Computed values

HSE06, as a correction to r2SCAN+rVV10 run on AcAsS (space group Pnma), (001) surface (remark: about 1.4 eV less on a face of like energy) finished: ionisation energy by HSE06 at the most stable face = 5.22 eV, electron affinity by HSE06 = 4.23 eV